Computed values

Task: estimate the CHGNet 0.3.0 (machine-learned potential) result for Zr₂Fe₃Ge (#194) (-1.2% biaxial strain parallel to (0001)).
Answer: volume 14.8 Å³/atom